DFT results

the study of doping limits (r2SCAN, against HSE06's band edges) gives cubic scandium aluminum oxide (Sc₃Al₅O₁₂) [Ia-3d] an n-type doping limit (E_CBM − E_F) of -0.12 eV and a Fermi-level limit for hole doping, measured upward from the top of the valence band of 1.24 eV.
RPBE gives the (0 1 0) surface of orthorhombic Sc₄As₃Se [Cmmm] a N adsorption energy (RPBE) of 0.79 eV.
r2SCAN meta-GGA gives Mg5Re2N8 [Pm] a formation energy per atom of -0.8 eV atom⁻¹.
r2SCAN meta-GGA predicts that monoclinic cobalt aluminum oxide (CoAl₃O₆) [P2] has a formation energy per atom of -2.8 eV atom⁻¹.